Simulation summary

At the r2SCAN level, the (100) surface of W2MoGe2Si4 (space group Fmm2) (4.6 Å film) shows a mean nearest-neighbor separation of 2.538 angstrom, a height difference between the highest and lowest nuclei in the film of 3.142 angstrom and a minimum distance between any two atoms of 2.448 angstrom.